| Formula | Symmetry | Case | Functional | Remark | Result |
|---|---|---|---|---|---|
| CsSrP | P4/nmm | - | LDA | - | elastic constant C13 17.18 GPa; elastic constant C33 41.73 GPa; elastic constant C44 5.01 GPa; Poisson's ratio (Hill average) 0.321; longitudinal speed of sound in a polycrystal 3.078 km/s; transverse speed of sound in a polycrystal 1.580 km/s |
| PtPdPb | C2/m | - | HSE06 | - | elastic Debye temperature 176.1 K |
| TaNb₃Mo₄ | Pmmm | +0.8% [010] uniaxial strain | GGA-PBEsol | without LO-TO splitting | top optical phonon 256 cm-1 |
| Nb2SeS | Pmm2 | - | rev-vdW-DF2 | - | volume 17.0 Å³/atom |
| Rb2SeI4 | I4/mmm | - | HSE06 | - | bulk modulus 7 GPa |
| LaYCu₂Ga₂ | P3̄m1 | - | PET-MAD-S 1.6 (machine-learned potential) | - | lowest optical phonon at the zone centre (negative if imaginary) 53.04 cm⁻¹ |
| Ba2SrZn | Cmm2 | - | HSE06 | - | calculated band gap 0.00 eV |
| B₄AlSb₃As₂ | Imm2 | +0.75% [001] uniaxial strain | AM05 | - | density of states within about 0.2 eV of the Fermi level 0.078 states/eV per atom |
| LaSc₂Si₃ | P4/mmm | - | GGA-PBEsol | - | density of states within about 0.2 eV of the Fermi level 0.822 states/eV per atom; Drude plasma energy (mean over directions) 3.205 eV; Drude plasma energy (in the basal plane) 2.605 eV; Drude plasma energy (along c) 4.152 eV; resistivity times mean free path, ρλ (mean over directions) 14.85 10⁻¹⁶ Ω m²; resistivity times mean free path, ρλ (in the basal plane) 21.50 10⁻¹⁶ Ω m² |
| SrCu3O4 | Cmmm | -1.5% uniaxial strain along [010], other dimensions held | GGA-PBEsol | doubtful | energy relative to the unstrained cell 2.864 meV/atom; uniaxial stress, positive in tension -4.753 GPa |
| Sr₃Ga₂SnPb | Imm2 | - | r²SCAN+SOC | - | energy of formation -0.69 eV/atom |
| Cs₂TeBr₄I₂ | I4/mmm | - | GGA-PBEsol | - | mean electron mass 0.32 m_e |
| Cu₄Zn₂Si₂Se₇S | Pm | - | r²SCAN+rVV10+SOC | - | calculated band gap 0.94 eV |
| Zr₃Rh | Pm3̄n | - | GGA-PBEsol | - | volume 19.2 Å³/atom |
| Hf₂PdCu₂ | I4/mmm | - | GGA-PBEsol | - | density of states within about 0.2 eV of the Fermi level 0.891 states/eV per atom; shear modulus (Hill average) 25.90 GPa; Young's modulus (Hill average) 73.56 GPa; elastic constant C11 157.4 GPa; elastic constant C12 145.7 GPa; elastic constant C13 154.6 GPa |
| VMnIrNi | Pmmm | +1% uniaxial strain along [100] | GGA-PBEsol | doubtful | net moment 0.33 μB/atom |